DFT results

1. beta-Si<sub>3</sub>N<sub>4</sub> in P6<sub>3</sub>/m, #176, N-site vacancy complexed with antisite Si on the N sublattice (V<sub>N</sub>–Si<sub>N</sub>), charge +2, on the N site with 3 Si at 1.73 to 1.74 Å and the N site with 3 Si at 1.73 Å, atom: N with 4 Si at 1.86 to 1.92 Å, 1.9 Å from the defect: PBEsol ΔSCF on r2SCAN geometries (remark: such values missed their lab check) N 1s XPS chemical shift vs. the equivalent site in the defect-free crystal 2.25 eV, ΔE<sub>B</sub>(N 1s) relative to the perfect-crystal N site average 1.96 eV
2. (0001) face of low quartz (α-SiO<sub>2</sub>), terminated by geminal silanols at 9.7 per nm², N atom (in C3H10N, which has no bond to the surface; bonded to 2 H and 2 C; donating 2 H bonds to O) of reacted HNEtMe (turned into C3H10N (with H from the slab, with no bond to the surface)), adsorbed at a surface density of 0.70 × 10¹⁴ per cm²: r2SCAN ΔSCF on r2SCAN+rVV10 geometries (remark: not checked against measurements; other products may be lower) core-level N 1s binding-energy shift (relative to N bonded to H and 2 C in gaseous HNEtMe) 2.03 eV, initial-state part of the N 1s shift (relative to N bonded to H and 2 C in gaseous HNEtMe) 2.99 eV, final-state (screening) part of the N 1s shift (relative to N bonded to H and 2 C in gaseous HNEtMe) -0.96 eV